gas-phase ion-pair formation e⁻ + SiMe3(OiPr) → SiMe2(OiPr)⁺ + CH3⁻ + e⁻ by B2GP-PLYP-D3(BJ)//ωB97X-D3(BJ) (remark: not checked against measurements) -> Eth (thermochemical, 0 K) 9.69 eV
Si-decorated Σ13(431)/[1̄11] STGB in bcc-Mo, occupying Mo lattice sites, 3.95 solutes per nm² by LAK + Landauer transport (remark: the same calculation in r2SCAN missed its lab check on pure metals' clean boundaries; may not be converged) -> additional specific resistance due to the solute 0.293 fΩ m², resistance–area product (RA) 1.16 fΩ m², average reflection probability R 56.8 %, area-normalized Landauer conductance 0.4915 ×10¹⁵ S/m²
Si (Fd-3m), Bi on Si's site at the Frank partial of interstitial type, Burgers vector 1/3⟨111⟩, line along ⟨110⟩, fault plane (111), core structure: 5/7 ring, with every atom fourfold, one defect per 15.4 Å of line by r2SCAN meta-GGA (remark: this method missed its lab check) -> segregation energy to the dislocation with EF at VBM + 0.16 eV, sign chosen so that positive means attraction 0.78 eV, segregation energy to the dislocation with EF at VBM + 0.42 eV, sign chosen so that positive means attraction 0.80 eV
AlN(0001), with three F for every four top Al atoms, surface Al atom (bonded to 3 N, and to Cl of the adsorbate; 1.7 Å below the adsorbate-free surface's top heavy atom) beside reacted AlCl3 (split into AlCl2 (on Al and F) and Cl (on Al)), coverage 1.00 per nm² by PBEsol ΔSCF on r2SCAN+rVV10 geometries (remark: its lab check passed, but had no case like this; the slab has an unscreened polarization field; the slab's own field lowers the top's lines by roughly 0.55 eV against the substrate's; its calibration, in a metal, may not carry over; other products may be lower) -> binding energy Eb of the aluminum 2p3/2 level with respect to the vacuum level of the surface without adsorbates (calibrated to one measured line) 79.73 eV
SiH₂Cl₂ on unpassivated MgO(100), molecularly adsorbed at 0.71 per nm² by HSE06-D3//r2SCAN+rVV10 (remark: not checked against measurements; a bond of the surface opens) -> adsorption energy (negative if bound) -1.78 eV
pseudomorphic Au on Pd(100) by r2SCAN+rVV10 (remark: this method missed its lab check on wetting; the slab's magnetism may be an artefact) -> energy cost per atom of growing monolayer 3 from strain-free bulk metal 0.03 eV
beta-silicon nitride, complex formed by interstitial H and a Si-site vacancy, charge -3, atom: Si with 4 N at 1.62 to 1.79 Å, 2.9 Å from the defect by r2SCAN meta-GGA -> ground-state Bader charge of Si 3.08 e, Bader charge difference Δq of Si (defective minus pristine crystal) 0.00 e
dissociative ionization of gaseous RhBr(CO)₂ to RhBr(CO)⁺ + CO + 2e⁻ by electron impact by CCSD(T)//ωB97X-D3(BJ) (remark: not checked against measurements) -> Eth (thermochemical, 0 K) 10.91 eV
atomic P adsorbed on Al-terminated θ-CuAl2(001) by rev-vdW-DF2 -> shortest adsorbate-to-substrate P–Al bond distance 2.34 angstrom
amorphous indium gallium zinc oxide with an atomic ratio of In:Ga:Zn = 5:1:6, In atom (neighbours O at 2.06, 2.11, 2.20 and 2.21 Å; nearest metal Zn at 3.02 Å; 1.96 Å from the defect) with the most spin in its sphere at an O vacancy (charge +1; the missing O was bonded to 1 In, 1 Ga and 2 Zn; nearest metals Ga at 1.9 Å, In at 2.0 Å, Zn at 2.0 Å, Zn at 2.8 Å and Zn at 2.9 Å) by r2SCAN meta-GGA (remark: a learned potential made the glass; it may ionize in a larger cell; this form is never the stable one in HSE06) -> s contribution to the local spin moment in the PAW sphere 0.074 electrons, spin-up minus spin-down p occupancy of the atom's PAW sphere 0.074 electrons, d spin density integrated over the atom's PAW sphere 0.009 electrons
gas-phase reaction BMe2(NEt2) → BMe2(NHEt) + C2H4 by transition-state theory on ωB97M(2)//PBE0-D3(BJ) (remark: not checked against measurements) -> log10(k∞/s⁻¹) at 200 °C -25.2, log10(k∞/s⁻¹) at 300 °C -18.4, log10(k∞/s⁻¹) at 400 °C -13.6
free-standing brookite TiO₂ nanosheet with (001) faces and 6 cation layers, HF adsorbed on both surfaces at 2 per 50 Å² each, indexed to lattice parameters 9.2, 5.4 and 5.1 Å by r2SCAN+rVV10 (remark: not checked against measurements) -> interlayer spacing between cation layers 1 and 2 (numbered from the surface, averaged over both faces) 2.572 angstrom, interlayer spacing between cation layers 2 and 3 (numbered from the surface, averaged over both faces) 2.567 angstrom, interlayer spacing between cation layers 3 and 4 (numbered from the surface, averaged over both faces) 2.552 angstrom
am-InGaZnO₄, 13 O atoms (those within 4 Å of the defect) at interstitial H (charge -1; as H on metal; nearest metals Ga at 1.9 Å, In at 1.9 Å, Ga at 3.2 Å, Ga at 3.2 Å and Ga at 3.4 Å) by r2SCAN meta-GGA (remark: not checked against measurements; a learned potential made the glass; usually not the lowest form at this charge; includes a lasting rearrangement of the glass; without the cell's charged background, about 0.2 eV higher per unit of positive charge) -> mean O 1s ΔBE (initial state, same atoms, defective minus defect-free) -0.12 eV
the gas-phase dissociative ionization e⁻ + SeF4 → SeF3⁺ + F + 2 e⁻ by CCSD(T)//ωB97X-D3(BJ) (remark: not checked against measurements) -> Eth (thermochemical, 0 K) 12.63 eV
polar orthorhombic (Pca21) HfO₂ with Ti on 6.25% of the cation sites, film constrained in plane to the (001) net of the polar phase, biaxially strained by -1%, own lowest-energy orientation, alloy modeled by one Hf₃₀Ti₂O₆₄ SQS by DFT-LDA (remark: not checked against measurements) -> smallest pseudocubic lattice constant 4.908 angstrom, intermediate pseudocubic lattice constant 5.016 angstrom, largest pseudocubic lattice parameter 5.118 angstrom
silanol-terminated SiO₂(101) in the α-cristobalite structure, αOH = 4.9 OH/nm² (single silanols only), reaction O-Hf(NEtMe)3* + H2 → O-HfH(NEtMe)2* + HNEtMe (co-reactant's ligand exchange; following O-H* + Hf(NEtMe)4 → O-Hf(NEtMe)3* + HNEtMe; the grafted Hf is bonded to one O and one OH of the surface), cell cross-section 1.63 nm² parallel to the surface by RPBE//r2SCAN+rVV10 (remark: r2SCAN+rVV10 missed its lab check on barriers; a lower path may exist) -> activation energy from the adsorbed state 1.10 eV, transition state energy with respect to the isolated reactants 1.13 eV, Eb,rev referenced to the adsorbed products 1.04 eV, energetic span of the reaction path, desorption included (largest rise from any state to a later one) 1.13 eV